compound, space group, system, functional, remark, result
Au5Co, #65, -, DFT (PBEsol), not the ground state, lowest optical phonon at the zone centre (negative if imaginary) 67.78 cm⁻¹
Al3Bi3Cd3S2Se, #8, -, DFT (PBEsol), -, bulk modulus 47 GPa
CdPb2S3, #71, +3% biaxial strain in the (001) plane, PET-MAD-S 1.6 (machine-learned potential), -, "energy relative to the unstrained cell 13.50 meV/atom; mean in-plane stress, positive in tension 2.840 GPa"
Rb2CaThO4, P2/m, "+3.6% biaxial strain in the (010) plane, other dimensions held", HSE06+BSE, -, refractive index at 589 nm with excitons 1.964